Task: estimate the hybrid DFT (HSE06) result for B1 AsIn.
Answer: density of states within about 0.4 eV of the Fermi level 0.437 states/eV per atom

Task: estimate the DFT (r2SCAN) result for NbNi3Ta in No. 11 (2 + 2 superlattice).
Answer: formation energy -0.24 eV per atom

Q: What does DFT-LDA give for AuGeInS4 in No. 82 (remark: doubtful: it includes the strain energy of another functional's geometry)?
A: The formation energy is -0.41 eV per atom.

Q: What does hybrid DFT (HSE06) give for Cs2MnCdBr6 in P-6m2 (2 + 2 superlattice) (remark: not the ground state)?
A: The formation energy is -1.57 eV per atom.

Task: estimate the SCAN result for Ag2InS4Sc in No. 82 (1 + 1 superlattice).
Answer: calculated band gap 1.87 eV

Q: What does DFT (r2SCAN) give for Rh2AlIn in P-3m1 (3 + 3 superlattice)?
A: The volume is 14.9 Å³ per atom.

Q: What does optB86b-vdW give for AuBiCa in No. 186?
A: The density of states within about 0.4 eV of the Fermi level is 0.263 states/eV per atom.

Task: estimate the DFT (r2SCAN) result for La2Y2GePTe2 in Cmm2 (2 + 2 superlattice).
Answer: volume 29.3 Å³ per atom